Calculations on C11b MoSi2 (114)[1-10] symmetric tilt grain boundary containing interstitial O (0.81 nm² per solute atom) with PBEsol (remark: not checked against measurements; the fracture surfaces are metastable) yield an effect of solute on work of separation, per solute atom, Rice-Wang (positive = cohesion-enhancing, negative = embrittling), ground-state solute site on either fracture surface of -2.14 eV.